We ran r2SCAN+rVV10 on the bismuth copper sulfide Bi2CuS3 in P-1, No. 2 and found that its avg. Bader charge (Bi) is 1.12 e, its avg. Bader charge (Cu) is 0.46 e and its avg. Bader charge (S) is -0.90 e.
When tetragonal ADA (ammonium dihydrogen arsenate) is calculated with r2SCAN, the mean Bader atomic volume of nitrogen is 16.7 Å^3, the mean Bader atomic volume of hydrogen is 2.1 Å^3, the mean Bader atomic volume of arsenic is 8.1 Å^3 and the mean Bader atomic volume of oxygen is 18.0 Å^3.